| Compound | Space group | System | Theory | Remark | Result |
|---|---|---|---|---|---|
| Cu | Fm-3m | Ru-H pair (Ru on Cu's site and interstitial H), 108-site supercell, 1.73 Å apart, sharing 4 host neighbours, H beside 5 Cu | PBEsol on rescaled r²SCAN geometries | not checked against measurements | binding energy (positive if they attract) 0.294 eV |
| Al | Fm-3m, cubic | Cu_Al + H_i defect complex, 108-site cell, d_pair = 4.40 Å, 1 host neighbor in common, CN(H–Al) = 4 | r2SCAN | not checked against measurements | binding energy (positive if they attract) 0.016 eV |
| one Na atom on free-standing pristine monolayer InSe | - | - | rev-vdW-DF2 on r²SCAN+rVV10 geometries | the same calculation in r2SCAN+rVV10 missed its lab check; may not be converged | binding energy (at its deepest site, against the free atom, positive if bound) 1.35 eV; energy relative to the free atom (at the transition state for passing through) 0.94 eV |
| one Sr atom on freestanding single-layer graphene hosting a DV(555-777) defect | - | - | r²SCAN+rVV10 | this method missed its lab check | binding energy (at its deepest site, against the free atom, positive if bound) 3.38 eV; energy relative to the free atom (at the transition state for passing through) 6.46 eV; energy relative to bulk Sr (at its deepest site) -1.40 eV; energy relative to bulk Sr (at the transition state for passing through) 8.44 eV; energy relative to an adatom on the pristine sheet (at its deepest site) -2.12 eV; energy relative to an adatom on the pristine sheet (at the transition state for passing through) 7.72 eV |
| individual Ag atom on a free-standing 1H-WS2 membrane with a single-atom W vacancy | - | - | RPBE on r²SCAN+rVV10 geometries | the same calculation in r2SCAN+rVV10 missed its lab check | binding energy (at its deepest site, against the free atom, positive if bound) 1.89 eV; energy relative to the free atom (at the transition state for passing through) -1.87 eV; energy relative to an adatom on the pristine sheet (at its deepest site) -1.85 eV; energy relative to an adatom on the pristine sheet (at the transition state for passing through) -1.83 eV |
| one Au atom on free-standing monolayer 1H-MoS2 with one S vacancy in the upper face, at 2% biaxial tension | - | - | r²SCAN+rVV10 | this method missed its lab check | binding energy (at its deepest site, against the free atom, positive if bound) 3.55 eV; energy relative to the free atom (at the transition state for passing through) 1.74 eV; energy relative to bulk Au (at its deepest site) 0.27 eV; energy relative to bulk Au (at the transition state for passing through) 5.55 eV; energy relative to an adatom on the pristine sheet (at its deepest site) -2.49 eV; energy relative to an adatom on the pristine sheet (at the transition state for passing through) 2.79 eV |
| Rh | Fm-3m, cubic | Al_Rh + O_i defect complex, supercell size: 108 sites | r2SCAN | not checked against measurements; the interaction reaches far, so further shells and periodic images may matter | binding energy (of the most stable configuration found, positive if they attract) 0.856 eV |
| single K adatom on a free-standing h-BN monolayer containing a single N vacancy | - | - | RPBE on r²SCAN+rVV10 geometries | the same calculation in r2SCAN+rVV10 missed its lab check | binding energy (at its deepest site, against the free atom, positive if bound) 1.02 eV; energy relative to the free atom (at the transition state for passing through) 6.66 eV; energy relative to an adatom on the pristine sheet (at its deepest site) -1.09 eV; energy relative to an adatom on the pristine sheet (at the transition state for passing through) 6.58 eV |
| single magnesium atom on free-standing graphene with a divacancy whose 4 rim carbons each carry one H | - | - | rev-vdW-DF2 on r²SCAN+rVV10 geometries | the same calculation in r2SCAN+rVV10 missed its lab check | binding energy (at its deepest site, against the free atom, positive if bound) 0.19 eV; energy relative to the free atom (at the transition state for passing through) 1.55 eV; energy relative to an adatom on the pristine sheet (at its deepest site) -0.03 eV; energy relative to an adatom on the pristine sheet (at the transition state for passing through) 1.70 eV |
| one Re atom on free-standing graphene with a four-atom hole (one C and its three neighbours) whose 6 rim atoms each carry one H | - | - | r²SCAN+rVV10 | this method missed its lab check; a second code binds it more weakly; a lower state that displaces an atom of the sheet isn't counted | binding energy (at its deepest site, against the free atom, positive if bound) 1.88 eV |
| one indium atom on free-standing monolayer 1H-MoS2 with a vacancy of one molybdenum and all its six sulfur neighbours | - | - | rev-vdW-DF2 on r²SCAN+rVV10 geometries | the same calculation in r2SCAN+rVV10 missed its lab check; the empty opening is metastable | binding energy (at its deepest site, against the free atom, positive if bound) 6.09 eV; energy relative to an adatom on the pristine sheet (at its deepest site) -4.82 eV |
| single Rh atom on suspended single-layer 1H-TaS2 with one V_S in the top face | - | - | RPBE on rev-vdW-DF2 geometries | the same calculation in r2SCAN+rVV10 missed its lab check | binding energy (at its deepest site, against the free atom, positive if bound) 4.34 eV; energy relative to the free atom (at the transition state for passing through) -2.34 eV; energy relative to an adatom on the pristine sheet (at its deepest site) -0.85 eV; energy relative to an adatom on the pristine sheet (at the transition state for passing through) 1.16 eV |
| CuAl2 | I4/mcm | C-O pair (interstitial C and interstitial O), θ phase structure, 96-site supercell, 4.82 Å apart, sharing no host neighbours, C beside 4 Al, O beside 4 Al | r2SCAN | not checked against measurements; may not be converged with the k-mesh | binding energy (positive if they attract) -0.016 eV |
| individual Ru atom on a free-standing 1H-TaS2 membrane with a single-atom Ta vacancy | - | - | RPBE on rev-vdW-DF2 geometries | the same calculation in r2SCAN+rVV10 missed its lab check | binding energy (at its deepest site, against the free atom, positive if bound) 10.48 eV; energy relative to an adatom on the pristine sheet (at its deepest site) -6.38 eV |
| one Co atom on free-standing pristine monolayer h-BN, at 2% biaxial tension | - | - | RPBE on r²SCAN+rVV10 geometries | the same calculation in r2SCAN+rVV10 missed its lab check | binding energy (at its deepest site, against the free atom, positive if bound) 0.08 eV; energy relative to the free atom (at the transition state for passing through) 4.74 eV |
| In adatom on free-standing 1L 1H-MoSe2 with a V_Mo + 3V_Se defect complex of adjacent sites, cut from the upper face | - | - | HSE06+rVV10 on r²SCAN+rVV10 geometries | the same calculation in r2SCAN+rVV10 missed its lab check | binding energy (at its deepest site, against the free atom, positive if bound) 3.03 eV; energy relative to the free atom (at the transition state for passing through) -2.49 eV; energy relative to an adatom on the pristine sheet (at its deepest site) -1.71 eV; energy relative to an adatom on the pristine sheet (at the transition state for passing through) -1.17 eV |
| one Cr atom on free-standing monolayer h-BN with a four-atom hole (one N and its three neighbours) | - | - | RPBE on r²SCAN+rVV10 geometries | the same calculation in r2SCAN+rVV10 missed its lab check | binding energy (at its deepest site, against the free atom, positive if bound) 6.24 eV; energy relative to an adatom on the pristine sheet (at its deepest site) -6.37 eV |
| single Cu adatom on free-standing monolayer h-BN with an H-terminated six-atom ring vacancy (6 rim atoms, one H each) | - | - | HSE06+rVV10 on r²SCAN+rVV10 geometries | the same calculation in r2SCAN+rVV10 missed its lab check | binding energy (at its deepest site, against the free atom, positive if bound) 0.30 eV; energy relative to the free atom (at the transition state for passing through) 0.39 eV; energy relative to an adatom on the pristine sheet (at its deepest site) -0.05 eV; energy relative to an adatom on the pristine sheet (at the transition state for passing through) 0.64 eV |
| single K atom on freestanding 1H-WS2 monolayer with two adjacent S vacancies in the top S layer | - | - | HSE06+rVV10 on r²SCAN+rVV10 geometries | the same calculation in r2SCAN+rVV10 missed its lab check | binding energy (at its deepest site, against the free atom, positive if bound) 2.93 eV; energy relative to the free atom (at the transition state for passing through) 6.88 eV; energy relative to an adatom on the pristine sheet (at its deepest site) -1.52 eV; energy relative to an adatom on the pristine sheet (at the transition state for passing through) 8.28 eV |
| single cobalt adatom on suspended monolayer WSe2 (1H polytype) without defects | - | - | RPBE on r²SCAN+rVV10 geometries | the same calculation in r2SCAN+rVV10 missed its lab check | binding energy (at its deepest site, against the free atom, positive if bound) 1.30 eV; energy relative to the free atom (at the transition state for passing through) -0.36 eV |
| one Ir atom on free-standing monolayer 1H-WS2 with one S vacancy in the upper face | - | - | rev-vdW-DF2 on r²SCAN+rVV10 geometries | the same calculation in r2SCAN+rVV10 missed its lab check | binding energy (at its deepest site, against the free atom, positive if bound) 5.70 eV; energy relative to the free atom (at the transition state for passing through) -0.91 eV; energy relative to an adatom on the pristine sheet (at its deepest site) -2.62 eV; energy relative to an adatom on the pristine sheet (at the transition state for passing through) 2.17 eV |
| one Zr atom on free-standing pristine monolayer 1T-TiS2 | - | - | HSE06+rVV10 on r²SCAN+rVV10 geometries | the same calculation in r2SCAN+rVV10 missed its lab check | binding energy (at its deepest site, against the free atom, positive if bound) 6.17 eV; energy relative to the free atom (at the transition state for passing through) -4.97 eV |
| single K adatom on a free-standing pristine GaS monolayer | - | - | RPBE on r²SCAN+rVV10 geometries | the same calculation in r2SCAN+rVV10 missed its lab check | binding energy (at its deepest site, against the free atom, positive if bound) 0.80 eV; energy relative to the free atom (at the transition state for passing through) 3.63 eV |
| single Pt atom on suspended single-layer 1H-MoS2 with one V_S in the top face | - | - | HSE06+rVV10 on r²SCAN+rVV10 geometries | the same calculation in r2SCAN+rVV10 missed its lab check | binding energy (at its deepest site, against the free atom, positive if bound) 5.66 eV; energy relative to the free atom (at the transition state for passing through) -0.22 eV; energy relative to an adatom on the pristine sheet (at its deepest site) -2.78 eV; energy relative to an adatom on the pristine sheet (at the transition state for passing through) 2.66 eV |
| one Ir adatom on free-standing monolayer h-BN with a tetravacancy (one N and its three neighbours removed) with O substituted at all 6 rim sites | - | - | HSE06+rVV10 on r²SCAN+rVV10 geometries | the same calculation in r2SCAN+rVV10 missed its lab check | binding energy (at its deepest site, against the free atom, positive if bound) 0.56 eV; energy relative to the free atom (at the transition state for passing through) 0.33 eV; energy relative to an adatom on the pristine sheet (at its deepest site) 0.34 eV; energy relative to an adatom on the pristine sheet (at the transition state for passing through) 1.23 eV |
| single Sr adatom on a free-standing pristine 1T-HfSe2 monolayer | - | - | r²SCAN+rVV10 | this method missed its lab check; may not be converged | binding energy (at its deepest site, against the free atom, positive if bound) 3.46 eV; energy relative to the free atom (at the transition state for passing through) 1.92 eV; energy relative to bulk Sr (at its deepest site) -1.48 eV; energy relative to bulk Sr (at the transition state for passing through) 3.89 eV |
| one gold atom on an unsupported 1H-NbS2 monolayer with a pair of sulfur vacancies stacked directly above one another in the two faces | - | - | r²SCAN+rVV10 on rev-vdW-DF2 geometries | this method missed its lab check; noisy, as this method makes the sheet falsely magnetic | binding energy (at its deepest site, against the free atom, positive if bound) 4.35 eV; energy relative to the free atom (at the transition state for passing through) -2.96 eV; energy relative to an adatom on the pristine sheet (at its deepest site) -2.47 eV; energy relative to an adatom on the pristine sheet (at the transition state for passing through) -1.09 eV |
| one W atom on free-standing monolayer 1H-WS2 with a vacancy of one W and three of its S neighbours (cut from the upper face) | - | - | r²SCAN+rVV10 | this method missed its lab check | binding energy (at its deepest site, against the free atom, positive if bound) 9.37 eV; energy relative to bulk W (at its deepest site) -1.01 eV; energy relative to an adatom on the pristine sheet (at its deepest site) -7.94 eV |
| one Mn atom on free-standing pristine monolayer 1H-WSe2 | - | - | RPBE on r²SCAN+rVV10 geometries | the same calculation in r2SCAN+rVV10 missed its lab check | binding energy (at its deepest site, against the free atom, positive if bound) -0.09 eV; energy relative to the free atom (at the transition state for passing through) 0.80 eV |
| Co adatom on free-standing DV-graphene with 4 rim C atoms exchanged for N | - | - | r²SCAN+rVV10 | this method missed its lab check | binding energy (at its deepest site, against the free atom, positive if bound) 7.69 eV; energy relative to bulk Co (at its deepest site) -2.79 eV; energy relative to an adatom on the pristine sheet (at its deepest site) -6.86 eV |
| individual Ti atom on a free-standing 1H-WS2 membrane with a single-atom W vacancy | - | - | r²SCAN+rVV10 | this method missed its lab check | binding energy (at its deepest site, against the free atom, positive if bound) 12.21 eV; energy relative to bulk Ti (at its deepest site) -7.33 eV; energy relative to an adatom on the pristine sheet (at its deepest site) -10.33 eV |
| one In atom on freestanding graphene with a single C vacancy surrounded by 3 substitutional N atoms in place of its rim atoms | - | - | rev-vdW-DF2 on r²SCAN+rVV10 geometries | the same calculation in r2SCAN+rVV10 missed its lab check | binding energy (at its deepest site, against the free atom, positive if bound) 3.77 eV; energy relative to the free atom (at the transition state for passing through) 1.52 eV; energy relative to an adatom on the pristine sheet (at its deepest site) -2.82 eV; energy relative to an adatom on the pristine sheet (at the transition state for passing through) 2.46 eV |